Simulation summary

| Formula | Space group | Theory | Result | expt. |
|---|---|---|---|---|
| cubic Sc4Ag3Ga | Im-3m | r2SCAN meta-GGA | density 6.05 g/cm³; energy above competing phases 9 meV/atom; cohesive energy 3.82 eV/atom; states at Fermi level 0.43 per eV per atom | - |
| rhombohedral RbK2Ag3P2 | R-3m | r²SCAN+rVV10 | density 4.35 g/cm³; energy above competing phases -15 meV/atom; cohesive energy 2.81 eV/atom | - |
| monoclinic Ac2Cu | C2/m | r²SCAN+rVV10 | density 8.70 g/cm³; energy above competing phases 31 meV/atom; cohesive energy 4.00 eV/atom; states at Fermi level 0.94 per eV per atom | - |
| rhombohedral SrTeO3 | R-3 | r2SCAN meta-GGA | density 4.38 g/cm³; energy above competing phases 24 meV/atom; cohesive energy 4.60 eV/atom | SrTeO3 (phase not stated): density = 4.82 g/cm³ |
| Ta3C2 | P-3m1 | r2SCAN meta-GGA | density 14.76 g/cm³; energy above competing phases 24 meV/atom; cohesive energy 8.46 eV/atom; states at Fermi level 0.27 per eV per atom | - |
| orthorhombic Hf3MoN6 | Cmc21 | r2SCAN meta-GGA | density 9.81 g/cm³; energy above competing phases 53 meV/atom; cohesive energy 6.77 eV/atom | - |
| cubic Zn3BeSe4 | P-43m | r2SCAN meta-GGA | density 5.09 g/cm³; energy above competing phases 17 meV/atom | - |
| triclinic Li5Fe3As2O10 | P1 | r²SCAN+U | density 4.50 g/cm³; energy above competing phases 148 meV/atom | - |